First-principles data

Formula & Symmetry & System & measured & Method & Remark & Result \\
\hline
Al4AsBa2P3 & P2_1, no. 4 & -1.5% [100] uniaxial strain & - & PBE+D4 & - & directionally averaged hole effective mass (harmonic mean) 0.727 m_e; E_strained − E_unstrained 1.025 meV/atom; uniaxial stress σ (positive in tension) -0.892 GPa \\
Cd2MgS4Zn & P3m1, no. 156 & +0.8% [11-20] uniaxial strain & - & mBJ & - & directionally averaged hole effective mass (harmonic mean) 0.805 m_e \\
cassiterite (O2Sn) & - & - & - & PBE+D3 & - & directionally averaged hole effective mass (harmonic mean) 1.503 m_e \\
2H-CSi & P6_3mc, no. 186 & -0.5% [0001] uniaxial strain & unstrained CSi (6H, P63mc): hole mass 1 m_e (single overall value) & rSCAN & - & directionally averaged hole effective mass (harmonic mean) 0.750 m_e \\
Al3AsPSb & P3m1, no. 156 & - & - & LDA & - & directionally averaged hole effective mass (harmonic mean) 0.251 m_e; G_VRH 40.04 GPa; Hill-averaged Young's modulus 101.0 GPa; elastic tensor component C11 130.1 GPa; elastic tensor component C12 42.73 GPa \\
Al2Ga2InN5 & Cm, no. 8 & +0.8% [001] uniaxial strain & - & PBEsol & doubtful & directionally averaged hole effective mass (harmonic mean) 0.950 m_e \\
CaZrO3 & P4mm & - & - & LDA & - & directionally averaged hole effective mass (harmonic mean) 1.587 m_e \\
AgF5Li4 & I4/mmm, no. 139 & - & - & vdW-DF-cx & - & directionally averaged hole effective mass (harmonic mean) 1.020 m_e \\
AlGa2InO6 & R3, no. 146 & - & - & PW91 & - & directionally averaged hole effective mass (harmonic mean) 1.642 m_e \\
rhombohedral BaTiO3 & R3m & +2.4% biaxial strain in the (0001) plane & - & GLLB-SC & - & directionally averaged hole effective mass (harmonic mean) 1.660 m_e \\
S4Se2Sn3 & - & atomically thin sheet & - & PBEsol & - & directionally averaged hole effective mass (harmonic mean) 0.397 m_e \\
AlInO3 & R-3c & on the lattice of ScInO3 & - & SCAN & - & directionally averaged hole effective mass (harmonic mean) 0.637 m_e \\
O4ScTa & P2_1, no. 4 & +0.5% [100] uniaxial strain & - & PBE & doubtful & directionally averaged hole effective mass (harmonic mean) 3.073 m_e \\
BGaInN3 & P3m1, no. 156 & - & - & PBEsol & - & directionally averaged hole effective mass (harmonic mean) 0.387 m_e \\
O4SiZr & P2_1/c, no. 14 & - & - & r2SCAN & doubtful & directionally averaged hole effective mass (harmonic mean) 2.257 m_e \\
Pb2STe & C2/m, no. 12 & ε = +3% along [001], all other strain components zero & - & PBEsol & - & directionally averaged hole effective mass (harmonic mean) 0.134 m_e; E_strained − E_unstrained 6.789 meV/atom; uniaxial stress σ (positive in tension) 2.423 GPa \\
HfMg2O6Si & R3, no. 146 & - & - & PBE & doubtful & directionally averaged hole effective mass (harmonic mean) 2.937 m_e \\
Cl4N4Ti3Zr & Cmm2, no. 35 & - & - & PBE+D3(BJ) & doubtful & directionally averaged hole effective mass (harmonic mean) 0.388 m_e \\
TiSn2GeO8 & Cmm2 & on the lattice of HfSn2GeO8 & - & LDA+U & - & directionally averaged hole effective mass (harmonic mean) 1.589 m_e \\
GaAl5As6 & Pmm2 & +3% biaxial strain in the (001) plane, other dimensions held & - & PBE+D4 & - & directionally averaged hole effective mass (harmonic mean) 0.154 m_e \\
Sr3Ti2SnO9 & P4/mmm & - & - & PBEsol & doubtful & directionally averaged hole effective mass (harmonic mean) 1.129 m_e \\
PSi & - & atomically thin sheet, under an in-plane biaxial strain of -2% & - & PBEsol & - & directionally averaged hole effective mass (harmonic mean) 0.340 m_e; E_strained − E_unstrained 8.226 meV/atom; mean normal membrane stress (tension positive) -2.261 N/m \\
MgO6Zn5 & P31m, no. 157 & - & - & PBE & - & directionally averaged hole effective mass (harmonic mean) 0.589 m_e \\
cubic perovskite O3SrTi & - & external pressure of 5 GPa & - & rSCAN & doubtful & directionally averaged hole effective mass (harmonic mean) 1.137 m_e \\